Simulation summary

With optB88-vdW//rev-vdW-DF2, we obtain for CF3C(O)CHC(CF)O on η2-CuAl(001) with mixed Al/Cu termination (cell axes ordered b < c < a) (remark: the same calculation in rev-vdW-DF2 missed its lab check) a formation energy (gas-phase reference states: H2O, CH4, HF, H2) of 6.31 eV. With RPBE//rev-vdW-DF2, we obtain for Cu(P(CH3)3)Cp adsorbed on Al-terminated θ-CuAl2(001) precovered with 15.9 Al per nm² (lateral cell area: 1.83 nm²) (remark: the same calculation in rev-vdW-DF2 missed its lab check on clean surfaces) a formation energy (against Cu(P(CH3)3)Cp(g)) of -0.56 eV and a change in adsorption energy relative to the clean surface (positive = weaker binding) of -0.09 eV. With rev-vdW-DF2, we obtain for Ir(100) with adsorbed BOC(CF3)(CHC(CF3)(O)) (remark: this method missed its lab check) a formation energy referenced to gas-phase BH3, H2O, CH4, HF and H2 of 5.41 eV. With optB88-vdW//rev-vdW-DF2, we obtain for CH2OH adsorbed on Ru(10-15) already carrying 5.9 C2H5 adsorbates per square nanometre (lateral cell area: 1.35 nm²) (remark: the same calculation in rev-vdW-DF2 missed its lab check on clean surfaces; the layer rearranges into a higher form than its reference, and a lower one may exist; the layer has a lower arrangement that the search missed; the search may have missed a lower arrangement of the layer) a formation energy taking CH4(g), H2O(g) and H2(g) as reference states of 1.39 eV and a change in adsorption energy relative to the clean surface (positive = weaker binding) of 1.05 eV. With optB88-vdW//rev-vdW-DF2, we obtain for SiH2CH3 adsorbed on Si-terminated Mo3Si(110) precovered with 17.7 F per nm² (1.35 nm² cell) (remark: the same calculation in rev-vdW-DF2 missed its lab check on clean surfaces; the surface itself rearranges; the layer rearranges into a higher form than its reference, and a lower one may exist; an adsorbed state may be short-lived) a formation energy taking CH4(g), SiH4(g) and H2(g) as reference states of 1.22 eV and a change in adsorption energy relative to the clean surface (positive = weaker binding) of 2.11 eV. With rev-vdW-DF2, we obtain for atomic H on H-precovered (8.5 nm⁻²) Al/Ni-terminated NiAl(110) (lateral cell area: 1.64 nm²) (remark: this method missed its lab check on clean surfaces) an E_f [reference species: H2(g)] of -0.01 eV. With HSE06, we obtain for interstitial H in amorphous Sn-Zn oxide (Sn:Zn = 2:1) (mean over sites, Fermi level at the conduction band minimum, against ½H2) (remark: a learned potential made the glass; not checked against measurements) a formation energy in charge state +1 of -0.97 eV and an E_form at charge -1 (only hydride sites included at charge -1) of 1.47 eV. Calculations on O interstitial defect in amorphous InGaZnO4, cooling rate = 270 K/ps (at a site where it rests at charge 0 as a peroxide ion, with O bonded to Ga at 1.84 Å, Zn at 2.01 Å, and O bonded to In at 2.13 Å, Fermi level at the conduction band minimum, against ½O2) with DD-PBE0 (remark: a learned potential made the glass; not checked against measurements, and a related check on crystals missed; one site in one model) yield a formation energy in charge state -2 of -2.02 eV. With RPBE//rev-vdW-DF2, we obtain for adsorbed SiHI2 on Si-terminated Mo5Si3(110) (remark: the same calculation in rev-vdW-DF2 missed its lab check) a formation energy taking HI(g), SiH4(g) and H2(g) as reference states of -2.13 eV. With r2SCAN, we obtain for near-interfacial Ga_i defect in an a-HfO2/a-In3GaZn2O8 stack (0.0 Å into the amorphous In3GaZn2O8 from interface 2, bonded to 4 O at charge +3, bonded to 1 Ga + 3 O at charge +1, Fermi level at the VBM of amorphous In3GaZn2O8, against α-Ga) (remark: one site in one model; includes a wider rearrangement of the stack; not converged with the cell's size; not checked against measurements) a defect formation energy in charge state +3 of -4.99 eV, a defect formation energy in charge state +2 of -1.78 eV and a defect formation energy in charge state +1 of -0.38 eV. Calculations on SiHI2 adsorbed on the Ru/Si-terminated (110) facet of RuSi with CsCl-type structure at an Si precoverage of 14.4 per nm² (lateral cell area: 0.97 nm²) with RPBE//rev-vdW-DF2 (remark: the same calculation in rev-vdW-DF2 missed its lab check on clean surfaces) yield a formation energy taking HI(g), SiH4(g) and H2(g) as reference states of -1.35 eV and a change in adsorption energy relative to the clean surface (positive = weaker binding) of 0.81 eV. Calculations on Sn on Ga's site near the interface of amorphous Al2O3 on amorphous InGa3Zn2O8 (0.7 Å into the amorphous InGa3Zn2O8 from interface 1, at a site bonded to 4 O, Fermi level at the VBM of amorphous InGa3Zn2O8, against grey Sn and α-Ga) with r2SCAN (remark: one site in one model; not checked against measurements) yield a defect formation energy in charge state +1 of -0.56 eV and a defect formation energy in charge state 0 of 1.77 eV. Calculations on O interstitial in amorphous Ga-Zn-O (Ga:Zn = 2:1) (at a site where it rests at charge 0 as a peroxide ion, with O bonded to Ga at 1.90 Å, and O bonded to Zn at 2.05 Å, Zn at 2.08 Å, Ga at 2.19 Å, Fermi level at the conduction band minimum, against ½O2) with HISS (remark: a learned potential made the glass; not checked against measurements, and a related check on crystals missed; one site in one model; includes a lasting rearrangement of the glass) yield a formation energy in charge state -2 of -2.52 eV. With r2SCAN, we obtain for Ga_Si defect near the interface between amorphous SiO2 and the amorphous InGaZnO4 beneath it (5.7 Å into the amorphous SiO2 from interface 2, at a site bonded to 4 O, Fermi level at the VBM of amorphous InGaZnO4, against α-Ga and Si) (remark: one site in one model; not checked against measurements) a defect formation energy in charge state +1 of 5.58 eV, a defect formation energy in charge state 0 of 5.90 eV and a defect formation energy in charge state -1 of 6.12 eV. Calculations on SiHI2 on Si-precovered (13.4 nm⁻²) Ni-terminated δ-Ni2Si(100), b<a<c (lateral cell area: 1.05 nm²) with optB88-vdW//rev-vdW-DF2 (remark: the same calculation in rev-vdW-DF2 missed its lab check on clean surfaces; the surface itself rearranges) yield a formation energy taking HI(g), SiH4(g) and H2(g) as reference states of -2.79 eV. Calculations on F on O's site in amorphous In-Ga-Zn oxide (In:Ga:Zn = 3:2:1) (at an O site originally bonded to Ga at 1.87 Å, Zn at 2.04 Å, Zn at 2.09 Å, In at 2.10 Å, Fermi level at the conduction band minimum, against ½F2 and ½O2) with HSE06 (remark: a learned potential made the glass; not checked against measurements; one site in one model; includes a lasting rearrangement of the glass) yield a formation energy in charge state +1 of -0.81 eV.